| Formula | Space group | Case | Functional | Magnetic moment of Pd [μB] | Relaxation volume [Å³] | Shortest Pd-N distance [Å] |
|---|---|---|---|---|---|---|
| dititanium nitride | P4_2/mnm | palladium incorporated on the titanium sublattice (PdTi) | r2SCAN meta-GGA | 0 | 1.2 | 2.10 |